Simulation summary

When CaI2 (CdI2 type, P-3m1) is measured, the formation enthalpy is -127.8 kcal/mol (298 K). We ran MACE-MPA-0 (machine-learned potential) on hexagonal calcium iodide CaI2 (space group P-62m) and found that its formation energy is -1.61 eV per atom.
We ran GGA-PBEsol on orthorhombic silver copper tin sulfide Ag2CuSnS4 (space group Fmm2) and found that its formation energy is -0.25 eV per atom.
We ran GGA-PBEsol on LiTaSe3 (space group R3c) and found that its formation energy is -0.77 eV per atom.
When Na2Ag2SeTe (space group P-6m2) is calculated with DFT-LDA, the formation energy is -0.50 eV per atom.
When Ba2TlO3Br (space group P4/nmm) is calculated with HSE (remark: doubtful: it includes the strain energy of another functional's geometry), the formation energy is -1.95 eV per atom.
When tetragonal Sc-Ir-Al compound ScIr3Al2 (space group P4/mmm) is calculated with GGA-PBEsol, the formation energy is -0.94 eV per atom.
When orthorhombic niobium tungsten silicide NbW2Si6 (space group C222) is calculated with r²SCAN, the formation energy is -0.34 eV per atom.
When tetragonal Hf-Co-Ag compound Hf4CoAg (space group P4/mmm) is calculated with HSE, the formation energy is -0.22 eV per atom.
When KRbAl2S4 (space group Pm) is calculated with GGA-PBEsol, the formation energy is -1.28 eV per atom.
We ran optB88-vdW on hexagonal Sr-Ag-Al compound SrAg2Al3 (space group P6/mmm) and found that its formation energy is -0.31 eV per atom.
When monoclinic Mg4S2SeTe (space group C2/m) is calculated with PET-OMat-S (machine-learned potential), the formation energy is -1.17 eV per atom.
We ran GGA-PBEsol on orthorhombic CNVW (space group Amm2) and found that its formation energy is -0.69 eV per atom.
We ran SevenNet-l3i5 (machine-learned potential) on orthorhombic hafnium niobium aluminum carbide Hf2NbAlC4 (space group Pmmm) and found that its formation energy is -0.49 eV per atom.
When rhombohedral lead cadmium tin selenide Pb2CdSnSe4 (space group R3m) is calculated with PET-OMat-S (machine-learned potential), the formation energy is -0.51 eV per atom.
When HfB (phase not stated) is measured, the formation enthalpy is -47 kcal/mol (298 K). When orthorhombic hafnium boride HfB (space group Cmcm) is calculated with r2SCAN-L, the formation energy is -0.73 eV per atom.
We ran GGA-PBEsol on Ta3WNi2 (space group Fmm2) and found that its formation energy is -0.18 eV per atom.